Calculated properties

compound & symmetry & system & functional & remark & surface energy relative to the bulk and H2 molecules [J/m²] \\
\hline
3C-SiC & F-43m & (110) surface, 6.2 Å film, hydrogen-capped & MACE-MPA-0 (machine-learned potential) & - & -0.402 \\
monoclinic Ge2Si & C2/c & (001) surface, 12.9 Å film, hydrogen-capped & PET-MAD-S 1.6 (machine-learned potential) & - & 0.307 \\
SiGe & Pmma & (001) surface, 5.6 Å film, hydrogen-capped & PBE & - & 0.675 \\
2H-Si & - & (10-10) surface, 13.3 Å film, hydrogen-capped & LDA & doubtful: it includes the strain energy of another functional's geometry & 0.013 \\
Ge & - & (001) surface, 17.3 Å film, hydrogen-capped & RPBE & doubtful: it includes the strain energy of another functional's geometry & 0.708 \\
cubic SnGe & F-43m & (110) surface, 10.8 Å film, hydrogen-capped & r2SCAN & - & 0.443 \\
Si3CGe2 & I-4m2 & (100) surface, 3.7 Å film, hydrogen-capped & PBE & doubtful: it includes the strain energy of another functional's geometry & -0.227 \\
SnSi2Ge3 & I-4m2 & (100) surface, 6.1 Å film, hydrogen-capped & LDA & doubtful: it includes the strain energy of another functional's geometry & 0.105 \\
orthorhombic SiSn & Amm2 & (010) surface, 12.7 Å film, hydrogen-capped & LDA & doubtful: it includes the strain energy of another functional's geometry & 0.235 \\
Si3Ge2Sn & P3m1 & (11-20) surface, 8.1 Å film, hydrogen-capped & revTPSS & doubtful: it includes the strain energy of another functional's geometry & 0.183 \\
rhombohedral SnGe3 & R3m & (11-20) surface, 6.3 Å film, hydrogen-capped & r2SCAN+rVV10 & doubtful: it includes the strain energy of another functional's geometry & 0.438 \\
rhombohedral Sn2GeSi & R3m & (11-20) surface, 4.3 Å film, hydrogen-capped & r2SCAN+D3(BJ) & doubtful: it includes the strain energy of another functional's geometry & 0.431 \\